DFT results

compound	space group	case	method	result
InP	F-43m	Ge on P's site at the In core of the 30° Shockley partial, Burgers vector 1/6⟨112⟩, line along ⟨110⟩, glide plane (111), core structure: glide set, with its core atoms paired along the line, one defect per 16.7 Å of line	r²SCAN	nearest-neighbor distance of Ge in bulk, q = -1 2.56 angstrom; net charge on the germanium atom from Löwdin population analysis, for the bulk defect with total charge -1 -0.38 e
carbon	Fd$\bar{3}$m	Ge_C at the 30° Shockley partial, Burgers vector 1/6⟨112⟩, line along ⟨110⟩, glide plane (111), core structure: glide set, with its core atoms paired along the line, one defect per 10.1 Å of line	r²SCAN	nearest-neighbor distance of Ge in bulk, q = 0 1.77 angstrom; net charge on the germanium atom from Löwdin population analysis, for the bulk defect with total charge 0 1.05 e; V$_{rel}$ in bulk (charge state 0) 11.0 Å3